DFT results

- CuPtCo2 in P4mm, on the lattice of Co2NiCu: DFT-PBEsol average nearest-neighbor distance ⟨dNN⟩ 2.381 Å, average of the 12 shortest interatomic distances from the Pt site 2.533 Å
- LiLa2RuO6 in C2/m, -2.4% biaxial strain in the (001) plane: PBEsol+DMFT largest long-lived d-shell local moment in the paramagnetic state 2.273 μ_B, max. d-shell μ_inst 2.602 μ_B
- C24H10F24N10Co2 in P-1: rVV10 V/N 11.6 Å3/atom
- Bi2CoBa in Cmcm: DFT-PBEsol N(E) within ~0.2 eV of EF 0.674 states/eV per atom, degree of spin polarisation around EF -9.72 %, largest single-site spin moment (m_max) 0.354 μ_B